DFT results

amorphous Al₂O₃ film on amorphous InGa₃Zn₂O₈, added Cl atom (bonded to 1 Zn at 2.36 Å, 1 Al at 2.52 Å and 1 Ga at 2.52 Å; 0.8 Å into the amorphous InGa3Zn2O8 from the interface) at an O vacancy with added Cl (charge +1; 0.8 Å into the amorphous InGa3Zn2O8 from the interface) in a stack by HSE06 ΔSCF (remark: atoms' shifts narrowly missed their lab check; one small model of the interface) → Cl 2p3/2 BE vs. amorphous InGa₃Zn₂O₈ VBM (calibrated to one measured line) 197.10 eV